* W₂Mo₂Se₃Te₅ (Cm), external pressure of 2 GPa: rev-vdW-DF2 (remark: doubtful) effective mass of electrons 0.47 mₑ
* PtPd₅ (P6̄2m): DFT (LDA) density of states within about 0.2 eV of the Fermi energy 2.222 states/eV per atom
* P3-type NaVS₂, [112̄0] axis strained uniaxially by +2%: DFT-r2SCAN (remark: not the ground state; doubtful: the cells may be in different spin or electronic states, so their differences needn't come from the stated change) density of states within about 0.2 eV of the Fermi energy 0.593 states/eV per atom, mean magnitude of the group velocity on the Fermi surface 1.046 10⁵ m/s, maximum atom-resolved spin moment 1.882 Bohr magnetons
* SrCaFeN₂ (C2/m), [100] axis strained uniaxially by -1.5%: DFT-HSE06 theoretical E_gap 2.06 eV